In experiments on CuAlO2 (R-3m), the density is 5.06 g/cm³ (delafossite).
Task: estimate the r2SCAN+rVV10 result for 3R-CuAlO2.
Answer: density 5.18 g/cc, decomposition energy (negative if stable) -20 meV per atom and atomization energy per atom 5.72 eV atom⁻¹

Q: What does r²SCAN give for WCrCo2B2 in Pmn21?
A: The density is 10.76 g/cc, the decomposition energy (negative if stable) is 44 meV per atom, the atomization energy per atom is 5.83 eV atom⁻¹ and the density of states at the Fermi energy is 0.53 per eV per atom.

Task: estimate the r2SCAN+rVV10 result for GdAgHg2Cd12S16 in I-42m.
Answer: density 5.18 g/cc, decomposition energy (negative if stable) 56 meV per atom and atomization energy per atom 3.06 eV atom⁻¹

Q: What does r²SCAN give for SnMo2O8 in P-3m1?
A: The density is 4.08 g/cc, the decomposition energy (negative if stable) is 35 meV per atom and the atomization energy per atom is 5.37 eV atom⁻¹.

Task: estimate the r2SCAN+rVV10 result for tetragonal Hg9Cd5Zn6Te4S16 in P-4.
Answer: density 6.32 g/cc and atomization energy per atom 2.59 eV atom⁻¹

Q: What does r²SCAN give for Ni7Cu4Al in Pmmm?
A: The density is 8.77 g/cc, the decomposition energy (negative if stable) is 38 meV per atom, the atomization energy per atom is 4.42 eV atom⁻¹ and the density of states at the Fermi energy is 0.60 per eV per atom.

Task: estimate the r²SCAN result for LiNbFeSi in F-43m.
Answer: density 6.29 g/cc, decomposition energy (negative if stable) 97 meV per atom and atomization energy per atom 4.66 eV atom⁻¹

Task: estimate the r2SCAN+rVV10 result for orthorhombic AcBiSc14Te14 in Cmcm.
Answer: density 5.96 g/cc, decomposition energy (negative if stable) 37 meV per atom, atomization energy per atom 4.65 eV atom⁻¹ and density of states at the Fermi energy 0.61 per eV per atom